{"compound": "CuAgB2H8", "space_group": "P3m1", "method": "rSCAN", "theoretical bandgap [eV]": 2.77}
{"compound": "PbAs2O6", "space_group": "P-31m, #162", "method": "HSE06", "theoretical bandgap [eV]": 3.69}
{"compound": "Ga5AlSb6", "space_group": "P3m1, #156", "system": "(11-20) plane strained biaxially by +1.5%, remaining dimensions unchanged", "method": "PBEsol+D3(BJ)", "theoretical bandgap [eV]": 0.00}
{"compound": "TiSnS3Se", "space_group": "P3m1, #156", "method": "optB86b-vdW", "theoretical bandgap [eV]": 0.00}
{"compound": "Al2PAs", "space_group": "P-4m2, #115", "system": "-1% strain applied along the [110] axis", "method": "GW (G0W0 from PBEsol)", "theoretical bandgap [eV]": 1.97}
{"compound": "half-Heusler TiPtGe", "method": "GW (G0W0 from PBE)", "theoretical bandgap [eV]": 1.23}
{"compound": "cubic AlF3", "system": "(001) plane strained biaxially by +2%, remaining dimensions unchanged", "method": "PBEsol", "theoretical bandgap [eV]": 7.23, "observed": "unstrained AlF3 (R-3c): band gap 11.0 eV (approximate value)"}
{"compound": "BaSeO4", "space_group": "F-43m, #216", "method": "PBEsol", "theoretical bandgap [eV]": 3.46}